DFT results

| compound | symmetry | system | functional | remark | result |
|---|---|---|---|---|---|
| rock-salt LaS | Fm-3m | - | PW91 | - | average DOS within approximately ±0.2 eV of the Fermi level 0.587 states/eV per atom; mean Fermi velocity ⟨v<sub>F</sub>⟩ 6.861 10⁵ m/s |
| NbW<sub>2</sub>Mo | Pm | +1.5% [100] uniaxial strain | DFT (r2SCAN) | - | average DOS within approximately ±0.2 eV of the Fermi level 0.383 states/eV per atom; mean Fermi velocity ⟨v<sub>F</sub>⟩ 7.789 10⁵ m/s; strain energy per atom 2.547 meV atom⁻¹; uniaxial stress σ (positive in tension) 3.501 GPa |
| Ag<sub>3</sub>Cu<sub>3</sub>Sn<sub>2</sub> | Pm | biaxial ε<sub>∥</sub> = +2.4%, (001) plane | DFT (r2SCAN) | - | average DOS within approximately ±0.2 eV of the Fermi level 0.241 states/eV per atom; strain energy per atom 4.461 meV atom⁻¹; direction-averaged in-plane stress σ<sub>ip</sub> (positive for tension) 1.459 GPa |
| ordered Cs<sub>0.5</sub>Rb<sub>0.5</sub> | P4/mmm | under biaxial strain of -3.6% in the (001) plane, other dimensions fixed | optB86b-vdW | - | average DOS within approximately ±0.2 eV of the Fermi level 0.984 states/eV per atom; mean Fermi velocity ⟨v<sub>F</sub>⟩ 4.392 10⁵ m/s; strain energy per atom 5.061 meV atom⁻¹; direction-averaged in-plane stress σ<sub>ip</sub> (positive for tension) -0.234 GPa |
| BaSrCr2O6 | Fm-3m | +1% biaxial strain in the (001) plane | DFT (PBEsol) | - | average DOS within approximately ±0.2 eV of the Fermi level 0.720 states/eV per atom; maximum local spin moment 1.601 μB; strain energy per atom 2.010 meV atom⁻¹; direction-averaged in-plane stress σ<sub>ip</sub> (positive for tension) 3.028 GPa |
| ordered GaSb<sub>0.5</sub>As<sub>1.5</sub> | Imm2 | at the lattice parameters of Ga<sub>2</sub>AlAs<sub>3</sub> | PBEsol+D3(BJ) | - | average DOS within approximately ±0.2 eV of the Fermi level 0.361 states/eV per atom |
| tetragonal HfNbCr2Mo4 | P4/mmm | at the lattice parameters of HfNbW2Mo4 | rSCAN | doubtful: the average over energy may be far from the value at the Fermi level itself, and can even change the other way | average DOS within approximately ±0.2 eV of the Fermi level 0.730 states/eV per atom |
| Hf<sub>3</sub>Ru<sub>3</sub>As<sub>2</sub>P | P-6 | biaxial ε<sub>∥</sub> = -3%, (11-20) plane | DFT (PBE) | - | average DOS within approximately ±0.2 eV of the Fermi level 0.560 states/eV per atom |
| TaMoS<sub>4</sub> | P-6m2 | strained +0.75% in shear between [1-100] and [11-20] | DFT (LDA) | - | average DOS within approximately ±0.2 eV of the Fermi level 0.392 states/eV per atom; strain energy per atom 0.245 meV atom⁻¹; shearing stress 0.598 GPa |
| NbMoTe4 | P-6m2 | - | r2SCAN+rVV10 | - | average DOS within approximately ±0.2 eV of the Fermi level 0.514 states/eV per atom |
| Re<sub>3</sub>B | Cmcm | - | PW91 | - | average DOS within approximately ±0.2 eV of the Fermi level 0.556 states/eV per atom |
| CdSiSe2 | P-6m2 | - | LDA (VWN) | doubtful | average DOS within approximately ±0.2 eV of the Fermi level 0.084 states/eV per atom |